First-principles data

Formula, Symmetry, Theory, Remark, Net magnetic moment [μB/atom]
MoCaSrO₅, No. 33, r²SCAN, -, 0.0
Mg₅B₃O₉F, No. 62, r²SCAN, -, 0.0
CuSi3, Cmmm, r²SCAN, -, 0.0
Fe₃TiAs₄, No. 6, r²SCAN, -, 0.0
LiMnRhO4, P3121, r2SCAN+U, the magnetic order is undecided, 0.3
RhLi₈S₆, No. 148, r²SCAN, -, 0.1
MoZn₂SrN₄, No. 152, r²SCAN, -, 0.0
ReYN₃, No. 62, r²SCAN, -, 0.0
TaMnSi2, Pbam, r²SCAN, -, 0.0
InBiTeSe, No. 166, r2SCAN+rVV10, -, 0.0
Mn₂ErGe₂, No. 139, r²SCAN, 4f moments left out, 0.0
Sn₃AlSb₃, No. 160, r2SCAN+rVV10, -, 0.0
In₂BiYO₆, No. 57, r2SCAN+rVV10, -, 0.0
CuMgMnPtSe4, P-3m1, r2SCAN+rVV10, -, 0.0
GeBPO5, P212121, r2SCAN+rVV10, -, 0.0
PtSnO₆C, No. 31, r2SCAN+rVV10, -, 0.0